DFT results

When La2NiPtZn (Cm) is calculated with AM05 (remark: doubtful: it includes the strain energy of another functional's geometry), the formation energy referenced to the Immm phases of La$_2$Ni$_2$Zn and La$_2$Pt$_2$Zn is -6.279 meV per atom.